Simulation summary

With rev-vdW-DF2//r2SCAN+rVV10, we obtain for InCl3 on fluorinated α-Al2O3(0001), bridging F density 15.3 × 10¹⁴ cm⁻² (coverage 0.73 per nm², intact) (remark: not checked against measurements; counts from the monomer, though the vapour can be largely dimers) an adsorbate binding energy E_b (more negative = stronger binding) of -0.36 eV.

With r2SCAN+rVV10, we obtain for the reaction MoO2Cl2 → MoO2Cl* + Cl* at a full inhibitor layer of 3-hexyne (bound by hexyne → C6H9* + ½ H2; 2.8 per nm²), less one molecule per cell, on clean TiN(100) (1.78 nm² cell) a d(Mo–Cl) of the reacting pair at the TS of 3.43 angstrom and a d(Cl–Ti) of the reacting pair at the TS of 2.90 angstrom.